First-principles data

AlCu2Ta [No. 99] | DFT (LDA) | formation energy per atom: -0.14 eV atom⁻¹
AsInSn [No. 216] | RPA@r2SCAN | formation energy per atom: 0.27 eV atom⁻¹
ScWO4 [Cmmm] | TM | formation energy per atom: -2.63 eV atom⁻¹
CaMgNi4 [No. 216] | OFR2 | formation energy per atom: -0.17 eV atom⁻¹
Fe2GaMoN [No. 123] | DFT (PBEsol) | formation energy per atom: -0.30 eV atom⁻¹
Al4Eu2NiPdZn2 [No. 38] | DFT (r2SCAN) | formation energy per atom: -0.52 eV atom⁻¹
Hf3Te [No. 221] | r2SCAN+SOC | formation energy per atom: -0.15 eV atom⁻¹
Ge2LaNi2Ti [No. 164] | hybrid DFT (HSE06) | formation energy per atom: -0.82 eV atom⁻¹
Hf2SnS2Se4 [P3m1] | r2SCAN+D3(BJ)-ATM | formation energy per atom: -1.26 eV atom⁻¹
BS3Y [No. 12] | DFT (PBEsol) | formation energy per atom: -1.22 eV atom⁻¹
Au4In7Sn [P-43m] | hybrid DFT (HSE06) | formation energy per atom: -0.25 eV atom⁻¹
Ca2O7Sb2 [No. 12] | hybrid DFT (HSE06) | formation energy per atom: -2.04 eV atom⁻¹